{"formula": "calcium iron nitride (Ca6FeN5)", "sg": "P63/mcm, #193", "xc": "r²SCAN", "Ca-projected mean phonon frequency [1/cm]": 211, "Fe-projected mean phonon frequency [1/cm]": 274, "N-projected mean phonon frequency [1/cm]": 382}
{"formula": "Ba2SrTeO6", "sg": "C2/m", "xc": "r²SCAN", "Ba-projected mean phonon frequency [1/cm]": 92, "Sr-projected mean phonon frequency [1/cm]": 173, "Te-projected mean phonon frequency [1/cm]": 260, "O-projected mean phonon frequency [1/cm]": 391}
{"formula": "palladium sulfide (Pd4S)", "sg": "P-421c, #114", "xc": "r²SCAN", "Pd-projected mean phonon frequency [1/cm]": 123, "S-projected mean phonon frequency [1/cm]": 252}
{"formula": "SrTiF6·2H2O", "sg": "P21/c, #14", "xc": "r²SCAN", "Sr-projected mean phonon frequency [1/cm]": 136, "Ti-projected mean phonon frequency [1/cm]": 365, "O-projected mean phonon frequency [1/cm]": 378, "H-projected mean phonon frequency [1/cm]": 1684, "F-projected mean phonon frequency [1/cm]": 277}
{"formula": "double perovskite La2MgIrO6", "xc": "r²SCAN", "average phonon frequency ⟨ω⟩ [1/cm]": 318, "T_D derived from the average phonon frequency [K]": 609, "widest gap in the phonon density of states [1/cm]": 57, "zero-point energy (ZPE) [meV atom⁻¹]": 59.1, "specific heat capacity at constant volume c_V (T = 298 K) [J/(g K)]": 0.339}
{"formula": "AgTeF6", "sg": "Fm-3m, #225", "xc": "r²SCAN", "average phonon frequency ⟨ω⟩ [1/cm]": 193, "T_D derived from the average phonon frequency [K]": 371, "widest gap in the phonon density of states [1/cm]": 25, "zero-point energy (ZPE) [meV atom⁻¹]": 35.9, "specific heat capacity at constant volume c_V (T = 298 K) [J/(g K)]": 0.517}
{"formula": "nickel aluminum chromium oxide (NiAlCrO4)", "sg": "P41, #76", "xc": "r2SCAN+U", "Ni-projected mean phonon frequency [1/cm]": 216, "Al-projected mean phonon frequency [1/cm]": 421, "Cr-projected mean phonon frequency [1/cm]": 334, "O-projected mean phonon frequency [1/cm]": 503}
{"formula": "BaGaAsO", "sg": "P63mc, #186", "xc": "r²SCAN", "Ba-projected mean phonon frequency [1/cm]": 99, "Ga-projected mean phonon frequency [1/cm]": 178, "As-projected mean phonon frequency [1/cm]": 154, "O-projected mean phonon frequency [1/cm]": 372}
{"formula": "Chevrel-phase Mo3Se4", "measured": "Debye temperature 177 K (Chevrel phase, ceramic, calorimetric, nominal Mo6.3Se8 sample, heat pulse calorimetry)", "xc": "r²SCAN", "average phonon frequency ⟨ω⟩ [1/cm]": 168, "T_D derived from the average phonon frequency [K]": 323, "widest gap in the phonon density of states [1/cm]": 9, "zero-point energy (ZPE) [meV atom⁻¹]": 31.3, "specific heat capacity at constant volume c_V (T = 298 K) [J/(g K)]": 0.272}
{"formula": "calcium gallium phosphide (CaGa2P2)", "sg": "P63/mmc, #194", "xc": "r²SCAN", "Ca-projected mean phonon frequency [1/cm]": 178, "Ga-projected mean phonon frequency [1/cm]": 165, "P-projected mean phonon frequency [1/cm]": 273}
{"formula": "BiSb2Te3", "sg": "P-3m1, #164", "xc": "r2SCAN+rVV10", "average phonon frequency ⟨ω⟩ [1/cm]": 88, "T_D derived from the average phonon frequency [K]": 169, "widest gap in the phonon density of states [1/cm]": 0, "zero-point energy (ZPE) [meV atom⁻¹]": 16.4, "specific heat capacity at constant volume c_V (T = 298 K) [J/(g K)]": 0.176}
{"formula": "ordered Cd0.5Zn0.5S", "sg": "P-4m2, #115", "xc": "r²SCAN", "Cd-projected mean phonon frequency [1/cm]": 103, "Zn-projected mean phonon frequency [1/cm]": 143, "S-projected mean phonon frequency [1/cm]": 261}
{"formula": "tantalum carbide (Ta2C)", "sg": "Pbcn, #60", "xc": "r²SCAN", "Ta-projected mean phonon frequency [1/cm]": 155, "C-projected mean phonon frequency [1/cm]": 641}
{"formula": "magnesium cadmium selenide (MgCd2Se3)", "sg": "Imm2, #44", "xc": "r2SCAN+rVV10", "Mg-projected mean phonon frequency [1/cm]": 250, "Cd-projected mean phonon frequency [1/cm]": 99, "Se-projected mean phonon frequency [1/cm]": 144}
{"formula": "aluminum selenide (AlSe)", "sg": "P-6m2, #187", "xc": "r2SCAN+rVV10", "Al-projected mean phonon frequency [1/cm]": 291, "Se-projected mean phonon frequency [1/cm]": 144}
{"formula": "AgNiF3", "sg": "R-3c", "xc": "r2SCAN+U", "Ag-projected mean phonon frequency [1/cm]": 80, "Ni-projected mean phonon frequency [1/cm]": 235, "F-projected mean phonon frequency [1/cm]": 268}
{"formula": "AlVAsO6", "sg": "P42nm, #102", "xc": "r2SCAN+U", "Al-projected mean phonon frequency [1/cm]": 409, "V-projected mean phonon frequency [1/cm]": 335, "As-projected mean phonon frequency [1/cm]": 304, "O-projected mean phonon frequency [1/cm]": 520}
{"formula": "L12 Cu3Al", "xc": "r²SCAN", "Cu-projected mean phonon frequency [1/cm]": 161, "Al-projected mean phonon frequency [1/cm]": 273}
{"formula": "Cu3AsS4", "sg": "I-42m, #121", "xc": "r²SCAN", "average phonon frequency ⟨ω⟩ [1/cm]": 198, "T_D derived from the average phonon frequency [K]": 379, "widest gap in the phonon density of states [1/cm]": 68, "zero-point energy (ZPE) [meV atom⁻¹]": 36.7, "specific heat capacity at constant volume c_V (T = 298 K) [J/(g K)]": 0.463}
{"formula": "calcium silver phosphide (CaAgP)", "sg": "Pnma, #62", "xc": "r²SCAN", "Ca-projected mean phonon frequency [1/cm]": 184, "Ag-projected mean phonon frequency [1/cm]": 82, "P-projected mean phonon frequency [1/cm]": 228}
{"formula": "silver zinc fluoride (AgZnF6)", "sg": "P-31c, #163", "xc": "r²SCAN", "Ag-projected mean phonon frequency [1/cm]": 231, "Zn-projected mean phonon frequency [1/cm]": 193, "F-projected mean phonon frequency [1/cm]": 277}
{"formula": "cobalt iron tin oxide (Co2FeSnO6)", "sg": "R3, #146", "xc": "r2SCAN+U", "Co-projected mean phonon frequency [1/cm]": 271, "Fe-projected mean phonon frequency [1/cm]": 248, "Sn-projected mean phonon frequency [1/cm]": 205, "O-projected mean phonon frequency [1/cm]": 464}
{"formula": "GaO", "sg": "Imm2", "xc": "r²SCAN", "Ga-projected mean phonon frequency [1/cm]": 224, "O-projected mean phonon frequency [1/cm]": 458}
{"formula": "InSbS4", "sg": "Imma", "xc": "r²SCAN", "In-projected mean phonon frequency [1/cm]": 117, "Sb-projected mean phonon frequency [1/cm]": 147, "S-projected mean phonon frequency [1/cm]": 239}